{"compound": "bare C54-TiSi2(001)", "system": "surface Ti atom (bonded to H and 8 Si, and to Si of the adsorbate; level with the adsorbate-free surface's top heavy atom; one of 2 alike) beside intact adsorbed SiH3, coverage 0.64 per nm²", "method": "r²SCAN ΔSCF on r²SCAN+rVV10 geometries", "remark": "its lab check passed, but had no case like this; the thin slab distorts; the surface is metastable, as it has a lower form", "Ti 2p3/2 binding energy shift relative to the substrate peak [eV]": 0.56, "initial-state part of BE(Ti 2p3/2) − BE(substrate Ti 2p3/2) [eV]": 0.89, "final-state component of the Ti 2p3/2 CLS (referenced to the substrate line) [eV]": -0.33}
{"compound": "bare (100) face of TiN", "system": "surface Ti atom (bonded to 5 N, and to O of the adsorbate; 0.2 Å above the adsorbate-free surface's top heavy atom) beside intact adsorbed HCHO, surface concentration Γ = 0.86 nm⁻²", "method": "RPBE ΔSCF on r²SCAN+rVV10 geometries", "remark": "its lab check passed, but had no case like this", "Ti 2p3/2 binding energy shift relative to the substrate peak [eV]": 0.65}
{"compound": "clean anatase TiO2(101) surface", "system": "surface Ti atom (bonded to 5 O, and to Cl of the adsorbate; 0.8 Å below the adsorbate-free surface's top heavy atom; one of 3 alike) beside intact adsorbed TiCl4, surface concentration Γ = 0.86 nm⁻²", "method": "PBEsol ΔSCF on r²SCAN+rVV10 geometries", "remark": "its lab check passed, but had no case like this; less sure, as electrons probably drifted into a level that the hole pulls down; less sure for a transition metal in a compound", "Ti 2p3/2 binding energy shift relative to the substrate peak [eV]": -0.05}